Simulation summary

ωB97X-D3(BJ) gives the transition state for the gas-phase ligand-exchange reaction GaF3 + GeH4 → GaHF2 + GeH3F (singlet path) a forming Ge–F bond length of 2.06 angstrom and a Mayer bond order (MBO) of the Ge–F bond being formed of 0.37.